compound	space group	system	functional	calculated band gap [eV]
(11-20)-oriented PdLaSi surface	P6_3/mmc	8.4 Å thick film	MS-PBEl	0.00
SrIn8	I4/mmm	(100) surface, 19.6 Å film	LDA	0.00